According to HSE06+D3, C16H8Br2P2O2 in P21/c (remark: doubtful: the cells may differ in a second way, such as a distortion that only some of them made, so their differences needn't come from the stated change) has a computed min. direct gap of 1.547 eV.